formula & case & theory & remark & H binding energy, positive when bound, referenced to 2 separate H_i 5.0 Å into a-HfO2, E_F at the CBM of a-HfO2 [eV] \\
\hline
an O vacancy with added 2 H near the interface of amorphous HfO2 on amorphous SiO2 (model 2) & 1.0 Å into the amorphous HfO2 from interface 1 & HSE06 & one site in one model; not checked against measurements & -0.93 \\